Simulation summary

When gaseous B(OEt)2 (name: diethoxoboron) is calculated with ωB97X-D3(BJ), the shortest B-O distance (center to ligand) is 1.344 Å, the longest B-O distance (center to ligand) is 1.354 Å and the O-B-O angle is 124 degrees.